Calculations on cubic Zr₂C (spin-orbit: if heavy) with DFT (r2SCAN) yield a phonon-limited resistivity at 300 K along the most conductive direction (r2SCAN, with any spin-orbit correction) of 20.63 μΩ·cm, a r2SCAN electrical resistivity anisotropy ratio (max/min, including any SOC correction) of 1.00, a Ziman resistivity ρe-ph at T = 77 K of 2.12 μΩ·cm, a relative increase in electron-phonon resistivity with temperature at 300 K in r²SCAN (spin-orbit correction included, if any) of 0.420 % per K, an electron transport relaxation time τtr at 300 K (Drude model, r2SCAN, incl. any SOC correction) of 27.1 fs and a r²SCAN intraband plasma frequency with spin-orbit coupling correction, if any of 2.96 eV. With DFT (r2SCAN), we obtain for NaSc₂AsS₂ (R3m, no. 160) a calculated min. direct gap of 1.49 eV. With DFT (r2SCAN), we obtain for CsRbLa₂Si₂O₈ (P2₁, no. 4) (temperature: 300) a lattice thermal conductivity along [001] at 300 K obtained by solving the BTE with r2SCAN force constants of 1.13 W/(m K). With r²SCAN+rVV10, we obtain for MgIn₂Te₂Se₂ (C2, no. 5) a bulk modulus B0 of 30 GPa. With Boltzmann equation in r²SCAN, we obtain for ZnGeO3 (Pnma) a relative coherence contribution to the lattice thermal conductivity at 300 K (BTE, r2SCAN) of 10.66 %, a κL anisotropy (max/min) at 300 K from the r²SCAN phonon BTE of 1.06, a smallest eigenvalue of the κL tensor at 300 K (r2SCAN-BTE) of 6.65 W/(m K), a ⟨Γ/ω⟩ (phonon BTE, r2SCAN, 300 K) of 2.43 %, a Tr(κL)/3 at 300 K from DFT (r2SCAN) and the Boltzmann transport equation of 6.86 W/(m K) and a r2SCAN orientationally averaged lattice thermal conductivity κ_lat for 20 nm grains at 300 K of 3.5 W/(m K). With G0W0 with spin-orbit coupling, we obtain for B₅As₄P (I4̄, no. 82) a calculated energy gap of 2.0 eV. Calculations on the (100) surface of NaBi2NbO6 (Pa-3) with r²SCAN+U yield an ionization potential (IP) of 6.3 eV. With hybrid DFT (HSE06), we obtain for LaZn3AlTi3O12 (R-3) an electronic contribution to the dielectric constant of 5.08, a minimum optical phonon frequency at q = 0 of 40 cm^-1 and a maximum zone-center phonon frequency with LO-TO splitting of 770 cm^-1. Calculations on Na₃Mg₆Sc(PO₄)₆ (R3̄c, no. 167) with hybrid DFT (HSE06) yield a calculated min. direct gap of 6.47 eV. With DFT (r2SCAN), we obtain for a (101̄)-oriented Ac₂Ge₂O₇ surface (P2₁/c, no. 14) an ionization potential (IP) of 6.5 eV. With DFT (r2SCAN), we obtain for Cs3Al3Si20 (Pm-3n) a mass density of 2.98 g/cm^3 and a cohesive energy of 4.16 eV per atom. With DFT-PBEsol, we obtain for HfPd₂Ag₃ (P4/mmm, no. 123) a G-modulus of 49 GPa and a Young's modulus E of 132 GPa.